Within PET-OMat-S (machine-learned potential), trigonal Al3Cu2 in P-3m1 (strained +2.4% in shear between [11-20] and [0001]) is found to have a total energy per atom referenced to zero strain of 0.933 meV per atom and a shearing stress (τ) of 0.851 GPa.

trigonal S3Se3Sn2Zr in P3m1 (under biaxial strain of +1% in the (0001) plane, other dimensions fixed) was studied in r²SCAN+D3(BJ)-ATM, where its total energy per atom referenced to zero strain equals 2.343 meV per atom and its average in-plane stress (σxx + σyy)/2 (tensile > 0) equals 1.480 GPa.

cubic AuNa3O in Pm-3m (+2% (001) biaxial strain) was studied in MACE-MPA-0 (machine-learned potential), where its total energy per atom referenced to zero strain equals 3.571 meV per atom and its average in-plane stress (σxx + σyy)/2 (tensile > 0) equals 1.365 GPa.

Within MACE-MPA-0+D3(BJ) (machine-learned potential), trigonal HfS4Sn in P3m1 (under biaxial strain of +1.5% in the (0001) plane, other dimensions fixed) is found to have a total energy per atom referenced to zero strain of 5.600 meV per atom and an average in-plane stress (σxx + σyy)/2 (tensile > 0) of 2.626 GPa.

monoclinic AlInTe3 in P21/m (strained +3.6% in shear between [010] and [001]) was studied in MACE-MPA-0+D3(BJ) (machine-learned potential), where its total energy per atom referenced to zero strain equals 1.014 meV per atom and its shearing stress (τ) equals 0.274 GPa.

Within r2SCAN, tetragonal La2O2Se in I4/mmm (+1% (001) biaxial strain) is found to have a total energy per atom referenced to zero strain of 2.157 meV per atom and an average in-plane stress (σxx + σyy)/2 (tensile > 0) of 1.769 GPa.

Within r2SCAN, Cd3Zn2S4Se in R3m (-1.5% uniaxial strain along [11-20], other dimensions held) is found to have a total energy per atom referenced to zero strain of 1.542 meV per atom and a tension-positive uniaxial stress of -1.415 GPa.

Within MACE-MPA-0 (machine-learned potential), trigonal AuNiPdSn2 in P3m1 (-0.5% (10-10) biaxial strain) is found to have a total energy per atom referenced to zero strain of 0.289 meV per atom and an average in-plane stress (σxx + σyy)/2 (tensile > 0) of -0.471 GPa.

monoclinic O3Sn2 in C2/m (-2% (001) biaxial strain) was studied in MACE-MPA-0+D3(BJ) (machine-learned potential), where its total energy per atom referenced to zero strain equals 4.334 meV per atom and its average in-plane stress (σxx + σyy)/2 (tensile > 0) equals -2.521 GPa.

Within PBEsol, orthorhombic F8MgSrZn2 in Cmmm (+1.6% (001) biaxial strain) is found to have a total energy per atom referenced to zero strain of 2.761 meV per atom and an average in-plane stress (σxx + σyy)/2 (tensile > 0) of 2.072 GPa.

Within r2SCAN, CdIn2SnO6 in R3 (+1.5% uniaxial strain along [1-100]) is found to have a total energy per atom referenced to zero strain of 1.590 meV per atom and a tension-positive uniaxial stress of 2.645 GPa.

Within HSE06, monoclinic ordered InSb0.75P0.25 in Cm (uniaxial strain ∥ [001]: +1%) is found to have a total energy per atom referenced to zero strain of 0.747 meV per atom and a tension-positive uniaxial stress of 0.619 GPa.